formula, space group, theory, atomic volume [Å³ per atom]
NiSc2O, R3m, r2SCAN, 14
SnAs3, "Pmm2, orthorhombic", PBEsol, 22